Simulation summary

product complex of the gas-phase protolysis Al(CH3CH(CH3)O)(CH3)2 + HCOOH → Al(HCOO)(CH3)2 + CH3CH(CH3)OH, 2S+1 = 1 by r²SCAN-D4//ωB97X-D3(BJ) (remark: not checked against measurements) => ΔH(298 K) relative to separated reactants -161.2 kJ mol⁻¹
initial complex of SiCl(CH3)3 with AlCl3 on the gas-phase ligand-exchange pathway to SiCl2(CH3)2 + Al(CH3)Cl2, 2S+1 = 1 by PBE0-D3(BJ)//ωB97X-D3(BJ) (remark: not checked against measurements) => ΔH(298 K) relative to separated reactants -72.7 kJ mol⁻¹
gas-phase GeCl4 + Zn(C2H5)2 ligand-exchange product complex before dissociation into GeCl3CH2CH3 and Zn(C2H5)Cl, 2S+1 = 1 by PW6B95-D3(BJ)//ωB97X-D3(BJ) (remark: not checked against measurements) => ΔH(298 K) relative to separated reactants -156.5 kJ mol⁻¹
reactant complex of the gas-phase reaction Al(CH3CH(CH3)O)(CH3)2 + cyclo[NHSiH2NHSiH2] → Al(NHSiH2NHSiH2CH3)(CH3CH(CH3)O)(CH3), singlet; second reactant: a molecular model of a silazane ring of two Si; surface modeled: silicon nitride by PW6B95-D3(BJ)//ωB97X-D3(BJ) (remark: not checked against measurements; a structure keeps a stray imaginary mode) => ΔH(298 K) relative to separated reactants -93.7 kJ mol⁻¹
the reactant complex of the gas-phase oxidative addition MoBr4 + Si2H6 → Mo(SiH3)2Br4, triplet by r²SCAN-D4//ωB97X-D3(BJ) (remark: not checked against measurements) => ΔH(298 K) relative to separated reactants -3.1 kJ mol⁻¹
gas-phase Ga(C2H5)3 + BH3 ligand-exchange product complex before dissociation into GaH(C2H5)2 and BH2CH2CH3, 2S+1 = 1 by r²SCAN-D4//ωB97X-D3(BJ) (remark: not checked against measurements) => ΔH(298 K) relative to separated reactants -164.9 kJ mol⁻¹
product complex of the gas-phase protolysis Ni(CH2CHCH2)Cp + CH3OH → Ni(CH2CHCH2)(CH3O) + CpH, 2S+1 = 1 by r²SCAN-D4//ωB97X-D3(BJ) (remark: not checked against measurements) => ΔH(298 K) relative to separated reactants 48.3 kJ mol⁻¹
the product complex of the gas-phase silylation MoO2(acac)2 + Si2H6 → MoO2(SiH3)(acac) + SiH3OC(CH3)(CHC(CH3)(O)), singlet; acac: acetylacetonate by PBE0-D3(BJ)//ωB97X-D3(BJ) (remark: not checked against measurements) => ΔH(298 K) relative to separated reactants 11.2 kJ mol⁻¹